First-principles data

## ZrO2(-111) (monoclinic, hydroxylated, bridging OH at 4.5 nm⁻²), surface Zr atom (bonded to 6 O and H; 1.8 Å below the adsorbate-free surface's top heavy atom) beside intact adsorbed SiH2(NEt2)2, at a coverage of 0.75/nm²
r²SCAN on r²SCAN+rVV10 geometries results
remark: a bond of the surface opens
Bader charge of Zr (ground state): 2.60 e
Bader charge of Zr (with the core hole, counting its charge): 2.63 e